## MoH2Cp2 adsorbed on Mo(110) precovered with 1.1 (Cp) per nm², 1.75 nm² cell
rev-vdW-DF2 results
remark: it may split as it lands
shortest Mo(adsorbate)–Mo(surface) bond length: 2.70 Å
d_min(C–Mo), adsorbate C to surface Mo: 2.16 Å
d_min(H–Mo), adsorbate H to surface Mo: 1.92 Å
r_max(Mo–C), adsorbate-internal bonds: 2.44 Å
length of the longest C-C bond within the adsorbed species: 1.49 Å
r_max(Mo–H), adsorbate-internal bonds: 2.08 Å

## one Mg atom on free-standing monolayer h-BN with a four-atom hole (one B and its three neighbours), at the transition state for passing through
r²SCAN+rVV10 results
absolute out-of-plane displacement from the sheet mid-plane: 0.00 Å
QB(Mg): 1.62 e
Hirshfeld atomic spin moment, Mg: 0.28 μ_B
N↑ − N↓: 2 μ_B
shortest magnesium–boron distance: 2.32 Å
energy required to deform the sheet: 0.40 eV

## splitting of chemisorbed SiFI₃ into adsorbed SiI₃ and a fluorine adatom on Si-terminated Mo₃Si(110)
rev-vdW-DF2 results
remark: this method missed its lab check
forward activation barrier from the adsorbed reactant: 1.62 eV
transition-state energy referenced to the vapor-phase reactant: -0.74 eV

## bare Cu(111), reaction Hf(NMe2)4 → C8H23HfN4* + H* (by C-H scission; Hf(NMe2)4 = tetrakis(dimethylamido)hafnium) at a full inhibitor layer of (dimethylamino)dimethyl(octyl)silane (bound by SiMe2(nOct)(NMe2) → SiC12H28N* + ½ H2; 1.3 per nm²), 1.48 nm² cell
r²SCAN+rVV10 results
remark: an unconfirmed saddle; the inhibitors move aside, over an unknown barrier
interatomic distance between the reacting carbon and hydrogen atoms at the transition state: 2.04 Å
interatomic distance between the reacting hydrogen and copper atoms at the transition state: 1.86 Å
interatomic distance between the reacting carbon and copper atoms at the transition state: 3.09 Å